Computed values

Calculations on a C atom (in C4H10AlO; bonded to H, O and 2 C) of the adsorbed product of the step AlMe2(OiPr) → AlMe(OiPr)* + Me* on bare Ge(100) p(2×2) surface with tilted dimers (coverage = 0.78/nm2) with HSE06 ΔSCF on r2SCAN+rVV10 geometries (remark: not checked against measurements; the product may have lower forms; less sure, as electrons probably drifted into a level that the hole pulls down) yield a core-level C 1s binding-energy shift (relative to C bonded to H, O and 2 C in gaseous AlMe2(OiPr)) of -0.16 eV.
With r2SCAN+rVV10//rev-vdW-DF2, we obtain for SiH₃SiH₂SiH₂ adsorbed on Si-terminated CoSi₂(111) precovered with 1.3 iPr-amd per nm² (1.49 nm² cell, iPr-amd: N,N'-diisopropylacetamidinate) (remark: the same calculation in rev-vdW-DF2 missed its lab check on clean surfaces; a pose with a barely broken bond is lower; an adsorbed state may be short-lived; the clean surface was searched harder than the layer; the clean surface's cell may differ in width) a change in adsorption energy from the clean surface (positive if weaker) of 0.04 eV.